Computed values

Calculations on trigonal ordered CdS₀.₅Te₀.₅ (space group P3m1) (+4.5% biaxial strain in the (0001) plane, other dimensions held) with DFT-PBEsol (remark: doubtful: the gap is so narrow that the bands may be crossed or inverted) yield a theoretical lowest direct band-gap energy E_dir of 0.067 eV.
Calculations on 3C-SiC (space group F-43m) with mBJ yield a theoretical lowest direct band-gap energy E_dir of 5.528 eV. Experiment gives it a smallest direct gap of 6.0 eV (cubic, 300 K).
Calculations on a 2D form of As₂GeSTe₃ with HSE06@PBE (remark: doubtful: the step to a band edge, which was taken from another method's bands, may not hold here) yield a theoretical lowest direct band-gap energy E_dir of 0.262 eV.
With HSE06@PBE, we obtain for monoclinic gallium aluminum arsenide (Ga₂AlAs₃) (space group Cm) (-1% uniaxial strain along [100]) a theoretical lowest direct band-gap energy E_dir of 1.148 eV.
Calculations on La2S2Te (space group I4/mmm) with DFT-PBEsol yield a theoretical lowest direct band-gap energy E_dir of 1.125 eV.
Calculations on wurtzite CdSe (+2.25% shear strain between [11-20] and [1-100]) with DFT-PBE yield a theoretical lowest direct band-gap energy E_dir of 0.490 eV. As measured, unstrained CdSe (hexagonal, P63mc) has a band gap of 1.74 eV.
Calculations on AlSb (space group F-43m) with HSEsol yield a theoretical lowest direct band-gap energy E_dir of 2.274 eV. In experiments on AlSb (F-43m), the smallest direct gap is 2.22 eV (300 K).
With LDA (VWN), we obtain for rhombohedral ClGa₂P (space group R3m) a theoretical lowest direct band-gap energy E_dir of 1.621 eV.